{"compound": "HfNbC2", "space_group": "No. 59", "system": "neutral niobium vacancy, 32-atom cell, from the pure elements", "method": "PBE", "defect formation energy [eV]": 6.19}
{"compound": "Al3InP2Sb2", "space_group": "P1", "system": "neutral P vacancy (next to 2 Al and 2 In), 32-atom cell, from the pure elements", "method": "PBEsol", "remark": "doubtful: it includes the strain energy of another functional's geometry", "defect formation energy [eV]": 2.74}
{"compound": "GaAlNAs", "space_group": "No. 160", "system": "neutral arsenic vacancy, 28-atom cell, from the pure elements", "method": "MACE-MPA-0 (machine-learned potential)", "defect formation energy [eV]": 0.12}
{"compound": "RbMgBO3", "space_group": "No. 194", "system": "neutral magnesium vacancy, 36-atom cell, from the pure elements", "method": "MACE-MPA-0 (machine-learned potential)", "defect formation energy [eV]": 4.29}